| crystal | system | functional | remark | result |
|---|---|---|---|---|
| dissociation of gaseous SO2H2⁺ into HSO2 and H⁺ | - | ωB97M-V//ωB97X-D3(BJ) | not checked against measurements; the ion is at best metastable | energy change on dissociation at 0 K 4.71 eV |
| one Zr atom on free-standing monolayer 1H-MoSe2 with two Se vacancies, one in each face and as close as they can be | - | r2SCAN+rVV10 | not checked against measurements; leaving the opening costs more | permeation barrier across the sheet, referenced to the landing site 2.34 eV |
| ligand exchange reaction [TiO(H2O)5]²⁺ + HF → [TiF(OH)(H2O)4]²⁺ + H2O in water | - | PBE0-D3(BJ)/SMD//B3LYP-D4 with 12 explicit outer waters | not checked against measurements, and ωB97M-V/SMD's mean absolute error on binding constants is 1.8 log units; a structure keeps a stray imaginary mode | common logarithm of the reaction equilibrium constant at 25 °C 5.8 |
| Lu-doped wurtzite GaN with Lu on 8.33% of cation sites | (0001) film, -1% epitaxial strain, one Ga44Lu4N48 SQS supercell, single-domain state | r2SCAN+rVV10 | this method missed its lab check | substrate-clamped piezoelectric constant d33,f in the out-of-plane direction 2.35 pm/V |
| clean m-HfO2(-111) | one impact of a neutral 5 eV O atom, incident along the normal, on a line that passes 0.80 Å from O 1.2 Å below the top and 1.59 Å from Hf 1.2 Å below the top, slab at 0 K, at the moment of the greatest force on the projectile | RPBE on r2SCAN geometries | not checked against measurements; one trajectory, not a mean | potential energy relative to the slab at rest and the projectile at infinity 3.29 eV |
| protonolysis reaction Zn(C2H5)2 + HN(CH3)2 → Zn(N(CH3)2)(C2H5) + C2H6 in the gas phase | - | transition-state theory with Eckart tunneling on ωB97M-V//ωB97X-D3(BJ) | this method missed its lab check on rates | log10 of the reaction efficiency k/k_coll at 100 °C in the high-pressure limit -17.7; log10 of the reaction efficiency k/k_coll at 200 °C in the high-pressure limit -15.4; log10 of the reaction efficiency k/k_coll at 300 °C in the high-pressure limit -13.7; log10 of the reaction efficiency k/k_coll at 400 °C in the high-pressure limit -12.5 |
| step-and-terrace 4H-SiC(0001) surface, H-covered, with a step height of one bilayer | reaction Cl(g) + H* → HCl(g) (abstraction by a radical) at a surface C atom at a step's edge, surface cell area 2.62 nm² | HSE06-D3(BJ)//r2SCAN+rVV10 with a ωB97M-V cluster correction | r2SCAN+rVV10 missed its lab check on barriers; a barrierless path may exist; a higher saddle may lie on the way; other bonds change too | reaction barrier referenced to the starting point of the path 0.86 eV; ΔETS with reactants at infinite separation as reference -0.01 eV; reverse reaction barrier measured from an intermediate 0.46 eV; overall kinetic barrier for reaction and desorption (largest cumulative climb between any state and a later one) 0.88 eV |
| reaction W((CH3)3CN)(N(CH3)2)* → W(N(CH3)2)* + (CH3)3CN* on Si-terminated tetragonal WSi2(112) | - | rev-vdW-DF2 | - | W–N distance in the transition state, breaking bond 2.20 Å; magnitude of the TS imaginary frequency with the slab atoms held fixed 116 1/cm; net atomic Bader charges summed over the adsorbate in the transition state -1.28 e; ΔE_ZPE‡ for the forward reaction -0.04 eV |